Computed values

HfSiO4 in I41/amd, La on Hf's site next to Si on Hf's site, charge -2, spin 1/2, about C1 symmetry, nucleus: Si with 3 O at 1.71 to 1.77 Å, part of the defect and with the most spin
functional: HSE06
net spin on the atom (in its Voronoi cell): 0.618 electrons
net s spin on the atom (in its PAW sphere): 0.258 electrons
net p spin on the atom (in its PAW sphere): 0.152 electrons
net d spin on the atom (in its PAW sphere): 0.004 electrons

w-ZnO with 4.17% Hf and 4.17% compensating vacancies on the cation sublattice, zero pressure, single Zn44Hf2O48 SQS realization, uniform (no nucleation or domain walls) switching through the layered hexagonal structure
functional: HSE06 on r2SCAN+rVV10 geometries
computed band gap (at the transition state): 2.61 eV